Computed values

1. ionizing collision of an electron with a free SnHF2 molecule producing SnF2 + H⁺ + 2e: ωB97M-V//ωB97X-D3(BJ) (remark: not checked against measurements) thermochemical reaction threshold ΔE(0 K) 14.26 eV
2. amorphous indium gallium zinc oxide with an atomic ratio of In:Ga:Zn = 4:2:3, O atom (bonded to 1 In, 1 Ga and 1 Zn; 3.47 Å from the defect) at interstitial H (charge +1; as a hydroxyl; nearest metals Zn at 2.5 Å, In at 2.6 Å, In at 2.9 Å, In at 3.1 Å and Ga at 3.2 Å): r2SCAN (remark: such values missed their lab check; a learned potential made the glass) nuclear quadrupole coupling constant C_Q of ¹⁷O 4.63 MHz, η (EFG) 0.47
3. Si, nearest-neighbor As(Si)–As(Si) pair, in its lowest form at each charge: DD-r2SCAN (remark: the pair may not be bound) defect relaxation volume in charge state +1 at EF = E_VBM 6.2 Å3, relaxation volume of the defect with charge +1, electron chemical potential at the CBM 3.5 Å3, dΔE_f/dε for (001) in-plane biaxial strain (positive in tension), q = +1, εF = 0 at the VBM -49 meV/%, rate of change of the formation energy with uniaxial-stress tensile strain along [110], q = +1, Fermi energy at the valence band edge, lowest value over orientations -55 meV/%, max. dE_f/dε over orientations (uniaxial stress ∥ [110], tensile ε > 0, q = +1, EF = E_VBM) 10 meV/%
4. solid Rh(C5H6ClO2)3 (C5H6ClO2 has SMILES CC(=O)C(Cl)=C(C)[O-]), molecular crystal, space group C2/c, 2 formula units per primitive cell, hypothetical packing copied from the Fe analogue: rev-vdW-DF2 mean r(Rh–O) 2.002 angstrom, closest intermolecular Cl···H contact 2.67 angstrom, nearest H–H distance between neighbouring molecules 2.23 angstrom, closest intermolecular O···H contact 2.58 angstrom, closest intermolecular Rh···C contact 4.13 angstrom
5. hydroxylated α-Al2O3(0001), with 15.3 bridging OH per nm², Al atom (in C2H6AlO; bonded to O and C, and to 2 O of the surface) of the adsorbed product of the step O-AlEt2* + H2O → O-AlEt(OH)* + C2H6 (earlier: AlEt3 monomer binds at O-H and loses Et as C2H6), coverage 0.73 per nm²: r2SCAN ΔSCF on r2SCAN+rVV10 geometries (remark: its lab check passed, but had no case like this; its calibration, in a metal, may not carry over; the product may have lower forms) Al 2p3/2 BE (vs. E_vac of the adsorbate-free surface, one-point calibration to experiment) 77.53 eV
6. non-crystalline InGaZnO4, Ga atom (with a share of the trapped electrons; neighbours O at 1.89, 1.93 and 1.93 Å; nearest metal In at 2.64 Å; 3.13 Å from the defect) at interstitial H (charge -1; as a hydroxyl; nearest metals Ga at 2.4 Å, Zn at 2.6 Å, In at 2.8 Å, Ga at 3.1 Å and Zn at 3.3 Å): HSE06 on r2SCAN geometries (remark: such values missed their lab check; a learned potential made the glass; metals trap two of the electrons, and in HSE06 such forms are almost never as stable as charge +1; includes a lasting rearrangement of the glass) gallium-71 quadrupolar coupling C_Q -20.1 MHz, η (EFG) 0.57
7. gas-phase dissociation Nb(NMe2)5 → Nb(NMe2)4 + NMe2: B2GP-PLYP-D3(BJ)//ωB97X-D3(BJ) (remark: not checked against measurements) bond cleavage energy at 0 K 2.35 eV
8. hydroxylated m-ZrO2(-111) with 4.5 bridging OH/nm², reaction [C4H9S]* + Ru(tmm)(CO)3 → [C4H9S]Ru(tmm)(CO)2* + CO (Ru(tmm)(CO)3 = tricarbonyl(trimethylenemethane)ruthenium) at a full inhibitor layer of butanethiol (bound by BuSH + OH* → C4H9S* + H2O; 3.0 per nm²), 1.33 nm² cell, gas at 10 Pa: transition-state theory on ωB97M-V//r2SCAN+rVV10 (remark: not checked against measurements; an unconfirmed saddle; with estimated vibrations) log10(net TOF / s⁻¹) at 150 °C, without competing reactions -11.2, log10(net TOF / s⁻¹) at 250 °C, without competing reactions -9.2, log10(net TOF / s⁻¹) at 350 °C, without competing reactions -7.8
9. an isolated pair of neutral Mo and Xe atoms, lowest electronic state found, relative to the separate atoms: scalar-relativistic CCSD(T) (remark: not checked against measurements) V(r = 2.6 Å) 0.769 eV, V(r = 2.8 Å) 0.362 eV, V(r = 3 Å) 0.164 eV, V(r = 3.25 Å) 0.048 eV, V(r = 3.5 Å) -0.002 eV
10. bare Ru(0001), reaction [C5H14NSi]* + AlMe3 → Me* + [C5H14NSi]AlMe2* (AlMe3 = trimethylaluminium) at a full inhibitor layer of (dimethylamino)trimethylsilane (bound by SiMe3(NMe2) → SiC5H14N* + ½ H2; 1.9 per nm²), 1.57 nm² cell: r2SCAN+rVV10 (remark: not checked against measurements; an unconfirmed saddle) ΔETS (vs. separated reactants) 0.66 eV, Ea from the adsorbed state 1.43 eV
11. pristine amorphous HfO2, HfCl4 adsorbed on a full inhibitor layer of (dimethylamino)trimethylsilane (bound by SiMe3(NMe2) → SiC3H9* + C2H6N*; 0.8 per nm²), 1.19 nm² cell: transition-state theory on rev-vdW-DF2//r2SCAN+rVV10 (remark: not checked against measurements; one patch of a glass that a learned potential made; with estimated vibrations) Arrhenius activation energy of molecular desorption at 250 °C 2.50 eV, log10(k_des/s⁻¹) for molecular desorption at 150 °C -12.7, log10(k_des/s⁻¹) for molecular desorption at 250 °C -7.0, log10(k_des/s⁻¹) for molecular desorption at 350 °C -3.2
12. reaction Hhfac* → hfac* + H* on Cu(111), Hhfac: hexafluoroacetylacetone (enol), hfac: hexafluoroacetylacetonate: r2SCAN+rVV10//rev-vdW-DF2 (remark: not checked against measurements) reaction energy at infinite separation of the adsorbed species -0.54 eV
13. Br atom transfer from adsorbed SiBrI3 to the Si-terminated Mo3Si(110) surface, leaving SiI3*: rev-vdW-DF2 (remark: this method missed its lab check; it probably has a faster way to split; no saddle was found on the path) activation energy along the proposed path, from the adsorbed reactant 0.47 eV, E_max(proposed path) − E(gas-phase reactant) -2.02 eV
14. 4H-SiC, Mo(i) center, net spin 2 μB at charge +2 and 1 μB at charge +1: HSE06 (remark: the spin is unsure; such values missed their lab check) relaxation energy in charge state +2, from the equilibrium geometry of charge state +1 0.29 eV, S (q = +2, from the q = +1 geometry) 3.8, accepting-mode phonon energy ħΩ for charge state +2, along the +2/+1 configuration coordinate 65 meV, relaxation energy in charge state +1, from the equilibrium geometry of charge state +2 0.30 eV, S (q = +1, from the q = +2 geometry) 3.9, accepting-mode phonon energy ħΩ for charge state +1, along the +2/+1 configuration coordinate 67 meV
15. the reaction CH3OH* → CH2OH* + H* on N/Ti-terminated TiN(100): r2SCAN+rVV10//rev-vdW-DF2 (remark: not checked against measurements) reaction energy at infinite separation of the adsorbed species 0.78 eV
16. SiO2(101) (α-cristobalite) with a surface hydroxyl density of 4.9 nm⁻² in the form of single silanols, etch step (*O)3Si(OH) + HF(g) + H2O(g) → (*O)2SiF(OH) + *OH + H2O(g) (HF breaking the Si-O back bond, with H2O as the proton's relay), 1.63 nm² cell: ωB97M-V//r2SCAN+rVV10 (remark: not checked against measurements; a better way to the gas may need less) energy change on desorption of the gaseous product 0.47 eV